Simulation summary

Calculations on InP (space group F-43m) (under a constant hydrostatic pressure of 8 GPa, in tension along [111], other stresses relaxed, stress and strain counted from the hydrostatic state) with r²SCAN yield a true stress in tension at 27.5% strain of 22.3 GPa and a true stress in tension at 30% strain of 19.8 GPa.
With RPBE, we obtain for cubic gallium monoarsenide (space group F-43m) (tensile loading in the [221] direction, uniaxial stress state) a true stress in tension at 1% strain of 1.03 GPa, a true stress in tension at 2.5% strain of 2.51 GPa, a true stress in tension at 5% strain of 4.73 GPa, a true stress in tension at 7.5% strain of 6.55 GPa, a true stress in tension at 10% strain of 8.02 GPa and a true stress in tension at 12.5% strain of 9.08 GPa.
Calculations on cubic cobalt disilicide (space group Fm-3m) (fluorite structure, [100] tension at a constant hydrostatic pressure of 8 GPa, other stress components relaxed, stress and strain relative to the hydrostatic state) with GGA-PBEsol (remark: past the first instability in r2SCAN) yield a true stress in tension at 60% strain of 49.5 GPa, a true stress in tension at 62.5% strain of 49.5 GPa, a true stress in tension at 65% strain of 49.3 GPa, a true stress in tension at 67.5% strain of 49.1 GPa and a true stress in tension at 70% strain of 48.8 GPa.
Calculations on an ordered alloy formed by replacing 1 out of every 16 Si atoms with As in elemental silicon (space group Fd-3m) (F-43m Si15As cell, zero net charge, [111] tensile loading, transverse and shear stresses relaxed) with RPBE yield a true stress in tension at 1% strain of 1.31 GPa, a true stress in tension at 2.5% strain of 3.26 GPa, a true stress in tension at 5% strain of 6.62 GPa, a true stress in tension at 7.5% strain of 9.77 GPa, a true stress in tension at 10% strain of 12.3 GPa and a true stress in tension at 12.5% strain of 13.8 GPa.